Calculated properties

| Crystal | Space group | Theory | Remark | Enthalpy of mixing ΔH_mix from the Immm end members CaMg₅Ga₂ and CaMg₅Al₂ [meV atom⁻¹] |
|---|---|---|---|---|
| CaMg₅AlGa | C2/c | HSE06 | doubtful: the cell and its end members may not have kept one structure | 7.571 |
| Ca₂Mg₁₀AlGa₃ | C2 | HSE06 | doubtful: the cell and its end members may not have kept one structure | 3.678 |